DFT results

When LiSrGe2 in Pnma, orthorhombic is calculated with r2SCAN, the N_4d(E_F) of Sr in states/(eV·Sr atom) is 0.28, the N_4s(E_F) of Ge in states/(eV·Ge atom) is 0.008 and the N_4p(E_F) of Ge in states/(eV·Ge atom) is 0.33.

When Pd2Au2Zn3 in C2/m is calculated with r2SCAN, the N_4d(E_F) of Pd in states/(eV·Pd atom) is 0.12, the N_5d(E_F) of Au in states/(eV·Au atom) is 0.046 and the N_3d(E_F) of Zn in states/(eV·Zn atom) is 0.005.

When LaYRu in P21/c is calculated with r2SCAN, the N_5d(E_F) of La in states/(eV·La atom) is 0.44, the N_4f(E_F) of La in states/(eV·La atom) is 0.042, the N_4d(E_F) of Y in states/(eV·Y atom) is 0.46 and the N_4d(E_F) of Ru in states/(eV·Ru atom) is 0.20.

When MgZrPt in Pnma, orthorhombic is calculated with r2SCAN, the N_4d(E_F) of Zr in states/(eV·Zr atom) is 1.21 and the N_5d(E_F) of Pt in states/(eV·Pt atom) is 0.20.

When ordered NbW2.5Mo2.5 in C2/m, monoclinic is calculated with r2SCAN, the N_4d(E_F) of Nb in states/(eV·Nb atom) is 0.37, the N_5d(E_F) of W in states/(eV·W atom) is 0.34 and the N_4d(E_F) of Mo in states/(eV·Mo atom) is 0.37.

We ran r2SCAN on NiPd3Cu12 in P4/mmm, tetragonal and found that its N_3d(E_F) of Ni in states/(eV·Ni atom) is 0.72, its N_4d(E_F) of Pd in states/(eV·Pd atom) is 0.17 and its N_3d(E_F) of Cu in states/(eV·Cu atom) is 0.18.

When Pr2Ga in Pnma, orthorhombic is calculated with r2SCAN, the N_5d(E_F) of Pr in states/(eV·Pr atom) is 1.04, the N_4s(E_F) of Ga in states/(eV·Ga atom) is 0.037 and the N_4p(E_F) of Ga in states/(eV·Ga atom) is 0.36.

When palladseite (Pd17Se15) is calculated with r2SCAN, the N_4d(E_F) of Pd in states/(eV·Pd atom) is 0.39 and the N_4p(E_F) of Se in states/(eV·Se atom) is 0.37.